DFT results

K2PdClBr3 [#38] / r²SCAN+SOC / volume per atom 32.7 Å³/atom
Zr4Fe2Ni2Bi3Sb [C2] / r2SCAN / volume per atom 19.7 Å³/atom